Simulation summary

Calculations on Ba substituting for La (14-fold site) in La3GaAl3 (P-1) (1 in 12) with r²SCAN (remark: doubtful: the cells may differ in a second way, such as a distortion that only some of them made, so their differences needn't come from the stated change) yield a ΔE_sub of 0.82 eV.
Calculations on substitutional thallium on the indium site (Tl_In) (next to 10 In and 2 Y) in YIn₇ (Fm-3m) (sublattice concentration 1/28) with r²SCAN yield a ΔE_sub of 0.21 eV.
Calculations on substitutional silicon on the germanium site (Si_Ge) in TiNi₃Ge₂ (P6₃/mmc) (sublattice concentration 1/12) with r²SCAN yield a ΔE_sub of -0.60 eV.
With MACE-MPA-0 (machine-learned potential), we obtain for substitutional sodium on the bismuth site (Na_Bi) in skippenite (Bi₂Se₂Te) (sublattice concentration 1/14) (remark: doubtful: it includes the strain energy of another functional's geometry) a ΔE_sub of -0.54 eV.
Calculations on substitutional zinc on the gold site (Zn_Au) (site 2 of 2) in SrAuAs (P-6m2) (sublattice concentration 1/12) with PBEsol yield a ΔE_sub of 0.73 eV.
Calculations on substitutional tantalum on the calcium site (Ta_Ca) in infinite-layer CaCuO₂ (sublattice concentration 1/8) with vdW-DF-cx (remark: doubtful: it includes the strain energy of another functional's geometry) yield a ΔE_sub of -0.24 eV.
Calculations on substitutional antimony on the arsenic site (Sb_As) in cobalt sulfarsenide (P2₁3) (sublattice concentration 1/8) with LAK (remark: doubtful: it includes the strain energy of another functional's geometry) yield a ΔE_sub of 0.61 eV.
Calculations on substitutional arsenic on the silicon site (As_Si) in BaCuAlSi₂ (I-4m2) (sublattice concentration 1/10) with optB88-vdW yield a ΔE_sub of -0.46 eV.
With r²SCAN, we obtain for Y substituting for La in La2Au4ZnGa3 (C222) (1 in 6) a ΔE_sub of 0.43 eV.
Calculations on Ge substituting for Mg in Mg3N2 (Ia-3) (1 in 24) with MS2 (remark: doubtful: it includes the strain energy of another functional's geometry) yield a ΔE_sub of 3.18 eV.
With MS-B86bl, we obtain for substitutional scandium on the hafnium site (Sc_Hf) in Hf₂Ge (I4/mcm) (sublattice concentration 1/16) (remark: doubtful: it includes the strain energy of another functional's geometry) a ΔE_sub of 0.30 eV.
With HSE06, we obtain for substitutional magnesium on the nickel site (Mg_Ni) in ilmenite nickel titanate (R-3) (sublattice concentration 1/8) (remark: not the ground state; doubtful: it includes the strain energy of another functional's geometry) a ΔE_sub of -2.87 eV.
Calculations on substitutional aluminum on the carbon site (Al_C) in K₂MgC₂O₆ (R-3m) (sublattice concentration 1/8) with r²SCAN (remark: doubtful) yield a ΔE_sub of 0.41 eV.
Calculations on substitutional sulfur on the oxygen site (S_O) (site 1 of 2) in Ba₂SrO₃ (Fddd) (sublattice concentration 1/12) with HSE06 (remark: doubtful: it includes the strain energy of another functional's geometry) yield a ΔE_sub of 1.33 eV.
With LDA, we obtain for Sc substituting for Zr in HfZrAl4 (F-43m) (1 in 4) (remark: doubtful: it includes the strain energy of another functional's geometry) a ΔE_sub of 0.18 eV.
With MACE-MPA-0+D3(BJ) (machine-learned potential), we obtain for substitutional cesium on the barium site (Cs_Ba) in BaAgBi (P6₃/mmc) (sublattice concentration 1/8) a ΔE_sub of 1.89 eV.